Relaxed structures from a DFT study of the reaction Al-O + HCl → Al-Cl + H-O of one molecule with one Al-O bond in amorphous Al3O3N

They can include metastable forms, forms that only their symmetry keeps from distorting, and reference structures, such as a clean host or a free molecule. Many lattices were held, and may come from another functional. Learned potentials proposed many of the starting structures, and made any amorphous part.

A cell of the film after the reaction (48 Al, 1 Cl, 1 H, 16 N and 48 O atoms), relaxed in r2SCAN+rVV10:
114
Lattice="10.7766 0.1565 -0.1228 0.1554 10.5228 -0.1041 -0.1265 -0.1055 10.3936" pbc="T T T"
O 0.77 7.282 -0.08
Al 1.201 9.128 -0.078
O 10.615 2.188 0.139
N 9.793 4.887 0.511
O 1.618 0.302 0.612
Al 3.362 4.578 0.622
N 5.96 1.488 0.737
Al 10.319 6.632 0.737
Al 7.654 0.625 0.846
N 2.122 3.2 0.954
O 8.894 7.59 1.025
Al 7.194 8.205 1.027
O 10.444 9.782 0.964
Al 0.348 3.554 1.098
O 4.739 9.275 1.133
Al 5.768 3.329 1.333
Al 10.678 0.924 1.419
N 3.172 6.303 1.465
O 7.133 4.371 1.625
O 8.936 1.526 1.726
Al 4.517 7.556 1.81
O 2.017 8.69 1.809
Al 5.062 0.365 1.966
Al 9.408 8.95 2.05
N 7.715 9.759 1.966
Al 8.875 4.292 2.098
N 6.276 7.071 2.133
O 3.494 1.06 2.284
Al 2.391 10.312 2.281
O 4.422 3.679 2.391
O 0.299 6.423 2.46
H 8.674 1.763 2.645
Al 2.958 2.732 2.608
O 10.456 3.595 2.639
Al 1.903 7.124 2.569
O 0.825 0.769 3.023
Al 6.83 5.535 2.981
O 8.631 5.657 3.225
O 4.398 8.146 3.513
O 5.783 0.681 3.64
O 9.738 8.315 3.656
Al 7.378 10.201 3.693
Cl 7.789 2.979 3.787
Al 10.012 6.547 3.86
Al 6.018 7.645 3.904
O 2.792 10.087 4.125
N 2.077 2.832 4.257
O 2.046 7.383 4.336
Al 0.34 3.548 4.406
O 8.715 0.102 4.668
Al 1.707 0.974 4.657
N 6.142 5.964 4.685
O 0.425 5.29 4.785
Al 3.321 8.577 4.825
N 7.03 8.802 4.835
Al 8.936 8.834 5.171
Al 5.602 1.3 5.315
O 3.364 5.162 5.481
Al 1.849 6.077 5.51
O 9.112 6.87 5.643
O 4.91 2.871 5.717
Al 8.953 1.465 5.779
N 10.151 2.997 5.754
Al 3.166 3.362 5.757
O 0.486 0.653 5.873
Al 7.492 6.118 5.918
O 7.168 1.812 6.067
Al 4.816 6.001 6.092
O 4.987 10.505 6.077
N 4.188 7.818 6.343
O 2.703 1.632 6.412
O 7.678 4.473 6.541
Al 5.955 8.918 6.453
O 10.14 8.952 6.501
Al 0.975 2.239 6.836
Al 6.289 3.242 6.908
Al 9.332 4.049 6.95
O 1.78 3.856 6.98
O 6.659 7.2 7.082
O 2.305 9.717 7.096
N 1.379 6.788 7.154
Al 10.219 7.152 7.223
Al 0.537 10.109 7.174
O 9.393 0.743 7.388
O 7.4 9.708 7.35
Al 3.526 0.394 7.485
O 5.287 4.804 7.456
Al 2.721 8.057 7.61
N 10.123 5.371 7.955
Al 1.233 5.139 8.077
Al 9.096 9.636 8.129
O 5.966 1.906 8.286
O 9.041 7.846 8.442
O 0.688 1.72 8.493
O 8.818 3.178 8.521
O 4.882 9.992 8.458
Al 7.35 7.45 8.704
Al 6.448 0.062 8.758
Al 9.657 1.664 8.936
O 0.076 9.681 8.893
O 3.275 1.493 9.082
Al 5.505 5.292 9.178
Al 8.874 4.81 9.277
O 7.311 5.704 9.27
N 2.769 8.409 9.428
O 2.294 5.146 9.485
O 8.203 0.476 9.572
Al 4.824 2.169 9.576
O 4.758 6.797 9.675
Al 4.67 8.661 9.694
N 6.636 8.763 9.77
Al 1.748 1.668 10.008
N 4.829 3.898 10.184
Al 2.443 6.786 10.162

A cell of the film after the reaction (48 Al, 1 Cl, 1 H, 16 N and 48 O atoms), relaxed in r2SCAN+rVV10:
114
Lattice="10.8523 -0.1464 0.0521 -0.1467 10.4098 0.0056 0.0527 0.005 10.5906" pbc="T T T"
Al 4.66 2.742 0.041
Al 7.682 1.632 0.057
Cl 7.261 5.45 0.122
N 0.278 4.296 0.235
Al 7.225 9.235 0.157
O 4.047 1.096 0.274
Al 2.397 0.377 0.408
O 9.208 2.319 0.53
O 5.554 9.622 0.641
N 0.836 1.222 0.799
Al 1.991 4.551 0.82
N 4.751 6.63 0.883
Al 3.105 7.528 0.872
Al 10.192 -0.113 1.047
Al 0.584 7.192 1.054
N 9.834 6.161 1.329
O 7.669 8.157 1.455
O 5.069 3.446 1.627
N 2.92 9.364 1.61
O 7.118 1.716 1.768
N 2.022 6.252 1.8
N -0.066 8.849 1.771
Al 6.127 7.377 1.899
Al 10.208 4.461 2.132
Al 4.867 5.174 2.069
Al 9.222 7.645 2.174
Al 4.647 9.891 2.222
Al 8.817 2.167 2.304
O 2.141 3.594 2.31
Al 1.129 2.18 2.432
O 8.456 3.955 2.426
O 9.22 0.344 2.455
O 6.407 5.869 2.739
Al 5.86 2.334 2.825
O 10.421 2.675 2.848
Al 1.456 9.466 2.853
O 5.473 8.525 3.111
O 1.517 0.809 3.403
O 5.184 0.774 3.401
O 3.864 5.171 3.51
Al 2.019 5.335 3.501
Al 7.456 4.765 3.592
O 0.232 5 3.626
O 8.671 8.063 3.834
Al 8.672 9.833 3.894
N 6.181 3.516 4.24
O 7.67 0.549 4.593
O 8.775 5.351 4.63
N 1.578 9.088 4.637
Al 4.495 4.123 4.785
Al 5.629 8.01 4.798
Al 10.083 4.027 4.947
Al 0.88 0.464 5.047
O 8.678 2.871 5.024
O 3.384 2.894 5.139
O 9.889 10.186 5.088
Al 5.887 0.484 5.212
O 6.742 6.75 5.161
Al 8.613 6.962 5.302
N 1.928 5.996 5.356
O 4.03 7.867 5.417
O 0.129 2.147 5.485
Al 9.182 1.27 5.576
Al 1.059 7.648 5.655
Al 7.12 3.136 5.831
Al 3.018 9.31 5.816
O 4.158 0.369 5.93
O 6.176 9.272 5.89
O 4.763 5.231 6.131
O 10.201 7.507 6.092
Al 3.47 6.439 6.327
O 6.356 1.685 6.478
Al 3.103 1.942 6.544
O 1.785 0.635 6.667
Al 6.375 5.905 6.723
N 10.483 4.31 6.775
Al 1.414 4.932 6.821
O 8.212 6.653 7.091
Al 0.079 2.646 7.242
N 7.249 4.338 7.165
N 2.078 8.371 7.201
O 9.106 1.402 7.303
O 1.918 3.27 7.364
Al 9.029 5.059 7.62
Al 6.452 8.843 7.624
O 5.602 7.209 7.693
Al 9.542 7.869 7.76
O 8.211 9.154 7.781
O 4.17 2.445 7.969
N 2.724 5.745 7.98
Al 1.393 9.896 8.022
Al 5.697 1.549 8.095
O 10.579 9.306 8.375
Al 9.418 0.135 8.499
Al 3.551 4.151 8.495
O 5.498 10.192 8.496
Al 2.456 7.398 8.704
O 0.086 1.74 8.79
O 9.898 6.482 8.872
Al 6.956 4.051 8.974
O 5.216 4.91 9.006
O 8.874 4.123 9.144
O 2.536 10.195 9.346
H 7.555 7.397 9.398
Al 5.27 6.686 9.544
N 6.369 2.387 9.629
O 3.985 8.042 9.558
O 6.788 7.973 9.582
Al 4.342 9.835 9.824
Al 9.795 5.288 10.211
O 1.65 7.54 10.243
N 8.713 -0.005 10.275
Al 0.015 2.553 10.334
O 3.237 3.775 10.26

A cell of the film with the gas or its products, at a minimum along the reaction's path (48 Al, 1 Cl, 1 H, 16 N and 48 O atoms), relaxed in r2SCAN+rVV10:
114
Lattice="10.8304 -0.0225 -0.1457 -0.0193 10.6242 0.0151 -0.1452 0.0149 10.4436" pbc="T T T"
Al 6.62 0.949 0.035
Cl 3.905 3.175 -0.025
Al 3.422 6.305 -0.015
Al 5.287 8.856 -0.036
O 9.379 3.262 0.12
Al 8.233 7.074 0.078
Al 2.136 9.008 0.144
Al 9.062 10.264 0.178
O 3.685 8.107 0.383
Al 1.405 1.166 0.456
Al 0.484 5.858 0.478
O 9.284 8.515 0.515
O 7.445 5.346 0.558
O 1.021 7.489 0.642
O 6.724 2.615 0.704
O 5.361 10.513 0.657
Al 5.859 6.07 0.837
N 6.576 7.799 0.863
O 8.09 0.56 1.344
Al 3.815 0.686 1.453
N 4.277 5.591 1.596
Al 10.758 8.482 1.634
O 1.43 9.524 1.725
Al 9.81 3.602 1.872
O 0.133 5.021 2.005
O 2.15 1.491 2.05
Al 4.022 3.798 2.201
O 4.68 2.044 2.251
Al 6.517 2.671 2.564
Al 6.776 7.975 2.694
O 9.947 9.736 2.707
O 3.947 10.015 2.75
Al 8.43 0.014 2.95
O 10.737 2.542 2.964
N 8.298 3.533 3.029
O 10.699 7.269 2.952
O 2.477 4.052 3.062
Al 2.451 9.098 3.097
Al 4.062 6.389 3.22
O 7.957 6.708 3.164
O 5.544 3.997 3.312
Al 1.103 5.938 3.289
Al 1.653 2.533 3.398
N 2.493 7.277 3.447
N 7.023 9.56 3.543
O 5.45 7.37 3.666
O 6.505 1.353 3.817
Al 5.342 10.439 3.777
Al 7.915 5.07 4.029
Al 9.408 7.187 4.094
Al 9.371 2.582 4.346
O 9.33 0.775 4.386
O 1.545 9.912 4.401
Al 10.56 10.009 4.42
O 9.37 5.638 4.919
Al 5.191 4.249 5.032
N 4.066 5.669 5.01
O 1.103 5.708 5.093
N 9.304 8.685 5.125
O 2.133 2.122 5.207
O 6.681 5.282 5.297
Al 2.577 6.694 5.266
Al 7.601 9.349 5.285
Al 5.619 6.76 5.437
N 4.382 10.439 5.416
Al 6.642 1.685 5.548
O 10.525 3.325 5.452
O 7.966 2.831 5.688
Al 3.707 1.469 5.895
O 6.347 8.315 5.989
Al 2.381 9.799 6.045
N 5.129 2.686 6.11
Al 10.668 5.084 6.139
N 7.088 0.132 6.447
N 2.711 8.031 6.534
Al 0.937 2.613 6.559
O 0.568 9.849 6.581
Al 10.081 8.602 6.728
Al 5.52 9.731 6.789
H 3.388 4.318 7.126
O 5.23 6.497 7.198
O 2.911 0.611 7.297
Al 8.137 3.465 7.317
N 10.663 6.955 7.276
O 1.152 4.149 7.475
O 9.336 4.694 7.463
O 0.277 1.563 7.792
Al 4.034 7.616 7.841
Al 8.147 0.333 7.9
Al 1.469 7.622 7.932
O 9.409 9.743 7.895
Al 5.195 2.999 8.022
O 3.573 3.864 7.97
O 8.644 2.029 8.253
Al 9.35 6.216 8.308
Al 6.246 5.839 8.433
Al 0.246 10.504 8.409
N 6.731 4.019 8.459
N 4.778 9.223 8.478
O 2.77 6.801 8.748
O 7.705 6.854 8.691
Al 3.838 0.25 8.834
O 5.272 1.412 8.823
O 1.239 9.08 8.929
Al 1.99 3.916 9.062
Al 10.166 2.196 9.279
O 7.515 10.552 9.499
O 5.011 6.116 9.664
N 10.471 0.491 10.03
O 0.969 2.754 9.974
O 9.619 6.058 10.025
Al 7.532 3.79 10.227
O 1.799 5.215 10.246
N 2.728 0.21 10.302

A cell of the film after the reaction (48 Al, 1 Cl, 1 H, 16 N and 48 O atoms), relaxed in r2SCAN+rVV10:
114
Lattice="10.8304 -0.0225 -0.1457 -0.0193 10.6242 0.0151 -0.1452 0.0149 10.4436" pbc="T T T"
Al 6.616 0.92 0.077
O 9.377 3.273 0.122
Al 8.236 7.072 0.06
Al 2.115 9.005 0.144
Al 9.043 10.277 0.246
O 3.669 8.104 0.265
Cl 3.964 3.001 0.355
Al 0.498 5.874 0.472
O 9.268 8.51 0.496
O 5.309 10.434 0.472
Al 1.403 1.106 0.569
O 7.44 5.354 0.555
O 6.702 2.613 0.714
O 1.035 7.495 0.67
Al 5.863 6.098 0.821
N 6.579 7.809 0.821
Al 3.862 0.532 1.44
O 8.028 0.583 1.36
N 4.253 5.738 1.586
Al 10.698 8.502 1.628
O 1.343 9.578 1.7
Al 9.806 3.639 1.865
O 0.092 5.07 1.99
O 2.262 1.476 2.145
Al 3.837 4.09 2.216
O 5.099 1.296 2.499
Al 6.525 2.57 2.559
Al 6.801 8.054 2.649
O 3.88 9.754 2.642
O 9.836 9.786 2.673
O 10.728 2.549 2.92
Al 8.317 0.196 3.043
N 8.312 3.634 3.003
O 10.7 7.314 2.966
O 2.313 4.142 3.072
O 7.988 6.793 3.136
Al 2.336 9.086 3.087
O 5.273 3.716 3.228
Al 4.05 6.582 3.182
Al 1.082 5.92 3.289
Al 1.624 2.537 3.426
N 2.427 7.292 3.441
N 6.961 9.626 3.537
O 5.496 7.408 3.627
Al 5.228 10.464 3.609
O 7.058 1.484 3.864
Al 7.969 5.148 3.972
Al 9.413 7.258 4.104
Al 10.513 10.042 4.35
O 9.443 0.833 4.438
Al 9.334 2.631 4.368
O 1.487 9.93 4.398
Al 5.135 4.225 4.943
N 4.06 5.694 4.904
O 9.354 5.712 4.944
O 6.629 5.244 5.11
O 1.09 5.719 5.101
N 9.287 8.746 5.129
O 2.14 2.147 5.216
Al 2.562 6.692 5.237
Al 7.557 9.366 5.263
N 4.37 10.468 5.32
O 10.553 3.369 5.439
Al 5.625 6.744 5.373
Al 6.726 1.715 5.561
O 8.021 2.886 5.768
Al 3.723 1.469 5.874
O 6.325 8.301 5.965
Al 2.367 9.815 6.03
N 5.143 2.7 6.089
Al 10.662 5.12 6.137
N 7.071 0.137 6.463
N 2.721 8.038 6.485
Al 0.932 2.622 6.571
O 0.613 9.846 6.647
Al 10.089 8.647 6.719
Al 5.481 9.74 6.714
O 5.238 6.424 7.145
N 10.662 6.979 7.246
O 2.962 0.598 7.286
Al 8.196 3.462 7.389
H 3.378 4.288 7.406
O 1.208 4.136 7.506
O 9.383 4.704 7.489
O 0.314 1.581 7.844
Al 4.04 7.583 7.759
Al 8.139 0.318 7.923
Al 1.476 7.642 7.889
O 9.421 9.759 7.907
Al 5.245 2.97 8.001
O 3.604 3.771 8.204
O 8.669 2.007 8.293
Al 9.365 6.245 8.295
Al 6.256 5.82 8.414
N 4.773 9.188 8.396
Al 0.261 10.501 8.446
N 6.752 4.01 8.471
O 2.768 6.737 8.655
O 7.704 6.846 8.673
O 5.252 1.434 8.849
Al 3.86 0.226 8.857
O 1.231 9.048 8.946
Al 1.952 3.863 9.122
Al 10.182 2.171 9.337
O 7.52 10.545 9.522
O 5.013 6.09 9.644
O 9.637 6.077 10.007
N 10.467 0.479 10.084
O 0.986 2.726 10.077
N 2.696 0.195 10.303
Al 7.522 3.783 10.252
O 1.843 5.189 10.283
Al 5.152 8.808 10.287
Al 3.277 6.349 10.355

A cell of the film with the gas or its products, at a minimum along the reaction's path (48 Al, 1 Cl, 1 H, 16 N and 48 O atoms), relaxed in r2SCAN+rVV10:
114
Lattice="10.8304 -0.0225 -0.1457 -0.0193 10.6242 0.0151 -0.1452 0.0149 10.4436" pbc="T T T"
Al 6.621 0.976 -0.059
O 9.401 3.308 0.054
Al 2.185 9.039 0.076
Al 9.115 10.326 0.101
Al 8.297 6.921 0.179
O 3.732 8.123 0.325
Al 1.418 1.204 0.448
O 9.304 8.525 0.397
Al 0.617 5.841 0.483
O 6.777 2.628 0.618
O 1.1 7.498 0.587
O 5.417 10.511 0.647
O 7.458 5.269 0.729
Al 5.879 6.058 0.799
N 6.616 7.783 0.772
O 8.141 0.597 1.263
Al 3.846 0.755 1.348
N 4.269 5.579 1.517
Al 10.787 8.496 1.542
O 1.437 9.571 1.629
O 4.597 2.317 1.726
Al 9.789 3.644 1.814
O 2.158 1.534 2.038
O 0.159 5.033 1.992
Al 3.966 3.893 2.217
Al 6.472 2.766 2.442
Al 6.799 8.047 2.596
O 9.98 9.749 2.636
O 3.936 10.126 2.682
Al 8.486 0.033 2.844
O 10.699 2.567 2.906
O 10.685 7.298 2.875
N 8.268 3.581 2.981
Al 2.446 9.178 3.017
O 2.424 4.113 3.053
Al 4.04 6.466 3.119
O 7.976 6.783 3.104
O 5.429 3.948 3.336
Al 1.093 5.982 3.257
Al 1.61 2.575 3.357
N 2.476 7.349 3.372
N 7.033 9.649 3.438
O 5.449 7.42 3.5
O 6.26 1.453 3.702
Al 5.324 10.452 3.735
Al 7.919 5.132 3.977
Al 9.415 7.259 4.05
O 9.306 0.812 4.306
Al 9.346 2.626 4.292
O 1.546 9.975 4.317
Al 10.571 10.053 4.372
O 9.36 5.707 4.881
N 4.059 5.776 4.909
Al 5.122 4.322 5.045
O 2.105 2.178 5.15
O 1.085 5.797 5.053
N 9.295 8.759 5.079
O 6.65 5.355 5.202
Al 2.571 6.762 5.204
Al 7.584 9.467 5.191
Al 5.587 6.834 5.315
N 4.312 10.524 5.342
Al 6.538 1.801 5.441
O 10.518 3.378 5.391
O 7.919 2.891 5.602
O 6.168 8.473 5.731
Al 3.655 1.549 5.869
Al 2.398 9.848 5.961
N 5.048 2.771 6.128
Al 10.666 5.142 6.087
N 7.035 0.264 6.337
Al 0.964 2.722 6.501
N 2.711 8.08 6.471
O 0.604 9.893 6.495
Al 10.062 8.687 6.704
Al 5.455 9.855 6.703
O 5.301 6.572 7.133
O 2.904 0.635 7.255
Al 8.134 3.486 7.251
N 10.631 7.025 7.291
O 1.213 4.247 7.404
O 9.38 4.681 7.405
Cl 7.531 8.381 7.706
Al 8.161 0.45 7.781
O 0.391 1.683 7.773
Al 4.042 7.661 7.752
O 9.538 10 7.786
Al 1.474 7.67 7.879
Al 5.128 2.959 8.079
O 8.729 2.091 8.16
Al 0.362 10.615 8.336
N 6.709 3.935 8.396
Al 6.186 5.715 8.363
Al 9.427 6.128 8.356
N 4.749 9.275 8.411
O 3.619 3.519 8.64
O 2.788 6.839 8.682
Al 3.829 0.302 8.785
H 8.202 8.638 8.779
O 5.311 1.374 8.864
O 7.743 6.334 8.921
O 1.285 9.14 8.871
Al 2.001 3.913 8.991
Al 10.218 2.252 9.239
O 7.603 0.017 9.396
O 5.028 6.057 9.625
N 10.526 0.547 9.983
O 1.015 2.81 10.003
O 9.746 6.042 10.076
Al 7.55 3.827 10.16
O 1.918 5.17 10.248
N 2.749 0.277 10.256
Al 3.324 6.323 10.332
Al 5.175 8.897 10.343

A cell of the film after the reaction (48 Al, 1 Cl, 1 H, 16 N and 48 O atoms), relaxed in r2SCAN+rVV10:
114
Lattice="10.8304 -0.0225 -0.1457 -0.0193 10.6242 0.0151 -0.1452 0.0149 10.4436" pbc="T T T"
Al 6.611 1.009 0.018
O 9.446 3.301 0.08
Al 8.298 7.035 0.078
Al 2.25 9 0.143
O 9.346 8.52 0.225
Al 0.607 5.806 0.412
O 3.774 8.081 0.357
Al 1.436 1.149 0.521
Al 9.129 10.372 0.484
O 6.741 2.745 0.578
O 7.532 5.357 0.611
O 1.128 7.436 0.618
O 5.402 10.494 0.678
Al 5.923 6.076 0.791
N 6.644 7.813 0.786
O 7.948 0.748 1.359
Al 10.753 8.46 1.399
Al 3.886 0.654 1.5
N 4.32 5.553 1.516
O 1.382 9.544 1.625
O 4.643 2.231 1.785
Al 9.847 3.681 1.828
O 0.187 5.077 1.975
O 2.16 1.436 2.134
Al 4.029 3.836 2.199
O 9.821 9.882 2.228
Al 6.564 2.825 2.415
Al 6.79 8.074 2.576
O 10.589 7.384 2.817
O 3.858 9.942 2.774
O 10.753 2.621 2.935
N 8.325 3.668 2.948
Al 7.903 0.39 3.038
O 2.534 4.022 3.067
Al 3.984 6.467 3.083
Al 2.293 9.158 3.062
O 7.882 6.813 3.174
O 5.479 3.933 3.308
Al 0.986 6.092 3.259
Al 1.658 2.558 3.408
N 2.414 7.342 3.395
O 5.27 7.65 3.405
N 6.932 9.578 3.579
O 6.66 1.546 3.67
Al 10.408 10.181 3.884
Al 7.933 5.156 3.972
Al 9.364 7.324 4.046
Al 5.051 9.518 4.048
O 9.248 0.896 4.158
Al 9.35 2.687 4.283
O 1.354 9.989 4.335
O 9.441 5.707 4.773
N 4.088 5.783 4.868
N 9.454 8.956 4.888
Al 5.126 4.283 5.001
O 1.107 5.753 5.032
O 2.065 2.159 5.215
O 6.629 5.307 5.165
Al 2.571 6.736 5.217
Al 7.599 9.347 5.279
Al 6.589 1.737 5.436
O 10.499 3.368 5.443
Al 5.575 6.789 5.403
N 4.142 10.531 5.404
O 7.953 2.852 5.643
O 5.669 8.582 5.611
Al 3.628 1.579 5.93
Al 2.314 9.879 5.99
N 5.093 2.739 6.119
Al 10.686 5.142 6.078
N 7.039 0.149 6.421
Cl 7.864 7.453 6.411
N 2.694 8.09 6.467
Al 10.186 8.668 6.513
Al 0.912 2.657 6.562
O 0.666 9.889 6.77
Al 5.344 9.915 6.771
O 5.266 6.569 7.159
N 10.709 7.029 7.209
Al 8.17 3.493 7.261
O 2.922 0.771 7.397
O 9.351 4.758 7.369
O 1.213 4.169 7.454
Al 4.04 7.696 7.748
O 0.267 1.611 7.818
Al 8.054 0.419 7.942
Al 1.493 7.698 7.905
O 9.386 9.693 7.904
Al 5.196 3.013 8.095
O 8.668 2.066 8.228
Al 9.391 6.263 8.252
N 6.778 4.051 8.393
Al 6.265 5.841 8.38
N 4.768 9.291 8.456
Al 0.393 10.559 8.471
O 3.684 3.546 8.676
O 2.81 6.852 8.69
H 9.184 9.165 8.716
O 7.729 6.761 8.816
Al 3.864 0.363 8.885
O 5.391 1.407 8.884
Al 2.042 3.861 9.016
O 1.269 9.078 9.014
Al 10.221 2.21 9.287
O 5.072 6.095 9.629
O 7.611 10.578 9.573
N 10.491 0.515 10.043
O 1.06 2.738 10.024
O 9.742 6.024 9.955
Al 7.612 3.86 10.143
O 1.944 5.14 10.24
N 2.779 0.238 10.348
Al 3.359 6.292 10.319
Al 5.2 8.896 10.354

A cell of the film with the gas or its products, at a minimum along the reaction's path (48 Al, 1 Cl, 1 H, 16 N and 48 O atoms), relaxed in r2SCAN+rVV10:
114
Lattice="10.8304 -0.0225 -0.1457 -0.0193 10.6242 0.0151 -0.1452 0.0149 10.4436" pbc="T T T"
Al 9.116 10.171 -0.062
O 9.466 3.299 0.012
Al 8.257 7.057 0.062
Al 2.134 9.023 0.104
Al 0.536 5.877 0.392
O 3.686 8.106 0.363
Al 1.388 1.166 0.516
O 7.455 5.302 0.498
O 9.307 8.505 0.5
O 7 2.423 0.582
O 1.038 7.525 0.554
O 5.398 10.499 0.614
Al 5.902 6.078 0.762
N 6.608 7.803 0.826
H 8.171 1.318 1.131
O 8.205 0.352 1.33
Al 3.873 0.77 1.371
N 4.329 5.557 1.501
O 4.749 2.343 1.559
O 1.407 9.566 1.689
O 0.173 5.006 1.844
Al -0.037 8.43 1.784
Cl 10.582 1.387 1.922
Al 9.893 3.595 1.877
O 2.37 1.684 2.097
Al 3.981 3.855 2.151
Al 6.455 2.701 2.45
Al 6.811 7.998 2.649
O 3.954 10.111 2.698
O 10.725 7.127 2.896
O 9.964 9.497 2.852
N 8.255 3.491 2.954
O 2.465 4.217 3.018
Al 2.465 9.128 3.044
Al 8.553 10.528 3.013
Al 4.051 6.426 3.13
O 7.971 6.715 3.111
O 5.379 3.852 3.341
Al 1.122 5.754 3.251
Al 1.652 2.687 3.441
N 2.476 7.295 3.373
N 7.055 9.585 3.53
O 0.012 3.335 3.625
O 5.437 7.433 3.568
O 6.229 1.384 3.714
Al 5.335 10.376 3.773
Al 7.921 5.07 3.964
Al 9.439 7.179 4.045
O 9.405 0.808 4.374
Al 9.362 2.674 4.432
O 1.59 9.934 4.374
Al 10.614 9.974 4.522
O 9.36 5.619 4.883
N 4.065 5.728 4.905
Al 5.114 4.271 5.04
O 1.101 5.683 5.093
O 2.112 2.212 5.21
O 6.643 5.291 5.173
Al 2.561 6.698 5.197
N 9.264 8.637 5.151
Al 7.581 9.33 5.284
Al 5.595 6.772 5.352
N 4.361 10.455 5.397
Al 6.5 1.705 5.474
O 7.832 2.843 5.598
O 10.298 3.281 5.808
Al 3.65 1.491 5.892
O 6.282 8.335 5.94
Al 2.426 9.774 5.996
N 5.026 2.728 6.144
Al 10.644 5.111 6.159
N 7.056 0.163 6.386
N 2.733 8.015 6.486
O 0.534 9.824 6.501
Al 0.951 2.688 6.583
Al 10.056 8.564 6.729
Al 5.493 9.748 6.767
O 5.259 6.456 7.125
O 2.861 0.555 7.241
Al 8.18 3.466 7.219
N 10.686 6.955 7.272
O 1.21 4.201 7.495
O 9.262 4.787 7.453
Al 8.179 0.383 7.794
O 0.401 1.563 7.777
Al 4.066 7.57 7.795
Al 1.505 7.616 7.879
O 9.387 9.728 7.861
Al 5.114 3.051 8.048
O 8.732 2.043 8.135
Al 9.342 6.269 8.298
Al 0.293 10.504 8.323
N 6.749 3.989 8.404
Al 6.28 5.82 8.371
N 4.756 9.221 8.447
O 3.667 3.624 8.733
O 2.782 6.789 8.706
O 7.7 6.891 8.676
Al 3.736 0.226 8.78
O 5.186 1.392 8.764
O 1.321 9.104 8.842
Al 2.017 3.904 9.06
Al 10.256 2.188 9.208
O 7.532 0.013 9.394
O 5.057 6.208 9.593
N 10.509 0.43 9.847
O 1.053 2.731 10
O 9.641 6.1 9.995
Al 6.249 0.997 10.141
Al 7.632 3.771 10.122
N 2.728 0.247 10.308
O 1.892 5.178 10.285
Al 3.323 6.307 10.351
Al 5.143 8.851 10.369

A cell of the film after the reaction (48 Al, 1 Cl, 1 H, 16 N and 48 O atoms), relaxed in r2SCAN+rVV10:
114
Lattice="10.8304 -0.0225 -0.1457 -0.0193 10.6242 0.0151 -0.1452 0.0149 10.4436" pbc="T T T"
O 9.47 3.391 -0.058
Al 8.282 7.107 0.041
Al 9.121 10.275 0.015
Al 2.111 9.012 0.093
Al 0.53 5.854 0.412
O 3.669 8.112 0.373
O 9.349 8.545 0.445
Al 1.361 1.149 0.455
O 7.462 5.359 0.49
O 6.933 2.505 0.624
O 1.054 7.498 0.576
O 5.361 10.5 0.577
Al 5.917 6.13 0.775
N 6.62 7.868 0.855
H 7.098 9.934 1.296
O 7.816 10.594 1.35
Al 3.807 0.747 1.369
N 4.348 5.58 1.504
O 4.635 2.305 1.635
Al 10.776 8.414 1.623
Cl 9.945 1.3 1.697
O 1.382 9.561 1.677
Al 9.845 3.594 1.841
O 0.164 4.995 1.887
O 2.143 1.569 2.064
Al 4.024 3.884 2.164
Al 6.514 2.708 2.46
Al 6.811 7.99 2.704
O 3.937 10.121 2.708
O 10.725 7.142 2.885
O 9.933 9.476 2.864
N 8.267 3.538 2.981
O 2.489 4.169 3
Al 2.443 9.132 3.035
Al 8.531 10.554 3.006
Al 4.061 6.432 3.139
O 7.971 6.717 3.123
Al 1.135 5.815 3.232
O 5.432 3.872 3.328
Al 1.692 2.644 3.42
O 0.008 3.036 3.444
N 2.485 7.296 3.373
O 5.432 7.434 3.6
N 7.036 9.576 3.589
O 6.255 1.388 3.718
Al 5.327 10.383 3.791
Al 7.936 5.082 3.996
Al 9.441 7.205 4.037
O 9.4 0.777 4.424
Al 9.382 2.634 4.396
O 1.579 9.926 4.37
Al 10.598 9.965 4.526
N 4.072 5.711 4.901
O 9.379 5.651 4.88
Al 5.136 4.264 5.037
O 1.116 5.67 5.058
O 2.156 2.21 5.193
O 6.656 5.294 5.206
Al 2.572 6.684 5.201
N 9.266 8.63 5.168
Al 7.589 9.33 5.319
Al 5.596 6.768 5.377
N 4.354 10.445 5.405
Al 6.531 1.708 5.481
O 7.865 2.846 5.601
O 10.386 3.335 5.671
Al 3.671 1.486 5.906
O 6.292 8.322 5.979
Al 2.432 9.769 5.992
N 5.05 2.725 6.15
Al 10.654 5.126 6.135
N 7.049 0.167 6.402
Al 0.978 2.711 6.543
N 2.739 8.003 6.486
O 0.556 9.81 6.5
Al 10.066 8.558 6.737
Al 5.495 9.745 6.776
O 5.241 6.439 7.136
Al 8.145 3.489 7.227
O 2.875 0.559 7.255
N 10.696 6.939 7.259
O 9.279 4.77 7.427
O 1.22 4.21 7.484
O 0.4 1.585 7.72
Al 8.198 0.402 7.788
Al 4.063 7.565 7.804
O 9.4 9.754 7.827
Al 1.505 7.606 7.877
O 8.745 2.068 8.098
Al 5.122 3.054 8.063
Al 9.355 6.249 8.29
Al 0.309 10.516 8.282
N 6.741 4.013 8.418
Al 6.282 5.842 8.384
N 4.753 9.22 8.446
O 3.676 3.649 8.735
O 2.778 6.78 8.714
O 7.716 6.901 8.663
Al 3.765 0.241 8.794
O 5.205 1.412 8.803
O 1.301 9.087 8.837
Al 2.022 3.916 9.054
Al 10.258 2.224 9.152
O 7.571 0.092 9.395
O 5.069 6.288 9.607
N 10.536 0.453 9.794
O 1.045 2.742 9.984
O 9.653 6.123 9.992
Al 7.612 3.803 10.141
Al 6.293 1.036 10.202
N 2.71 0.235 10.288
O 1.894 5.168 10.304
Al 5.111 8.844 10.342
Al 3.312 6.317 10.367
